{"formula": "AuGa", "sg": "P63/mmc", "case": "(10-10)-oriented surface, d_slab = 10.0 Å", "xc": "HSE06 hybrid DFT", "WF [eV]": 4.2}
{"formula": "Rb2SbF5", "sg": "Cmcm", "xc": "r2SCAN+D4", "remark": "doubtful", "harmonic average of the effective mass of holes over crystal directions [m₀]": 7.238}
{"formula": "Lu2O3", "sg": "R-3c", "case": "(0001) surface, 9.8 Å film", "xc": "HSE03", "E_vac − E_CBM [eV]": 1.1, "measured": "Lu2O3 (Ia-3): electron affinity = 2 eV"}
{"formula": "α-BaHfP2O8", "xc": "HSE06 hybrid DFT", "calculated band gap Eg [eV]": 6.8}
{"formula": "Mg2Cd4SeTe5", "sg": "P3m1", "case": "neutral Cd-on-Te antisite (site 2 of 5), 48-atom cell", "xc": "HSE06 hybrid DFT", "remark": "doubtful: the k-points may have missed a band edge, or a crossing of bands", "calculated highest occupied to lowest unoccupied eigenvalue gap [eV]": 0.277}
{"formula": "half-Heusler TiFeTe", "case": "neutral antisite tellurium on the titanium sublattice, 48-atom simulation cell", "xc": "HSE06 hybrid DFT", "calculated largest energy gap near the Fermi level [eV]": 1.047, "calculated highest occupied to lowest unoccupied eigenvalue gap [eV]": 1.047}
{"formula": "Sn3Pt2S10", "sg": "C2/m", "case": "As substituting for S (site 1 of 5), 1 in 30", "xc": "DD-RSH-CAM", "calculated largest energy gap near the Fermi level [eV]": 1.036, "net spin magnetic moment per cell [μB]": 1, "largest atomic spin magnetic moment [μB]": 0.322}
{"formula": "Sc3InGaN5", "sg": "R3m", "case": "tin substitutional on indium, site fraction 1/4", "xc": "DFT-LDA", "remark": "doubtful: it includes the strain energy of another functional's geometry", "substitutional energy [eV]": 0.2}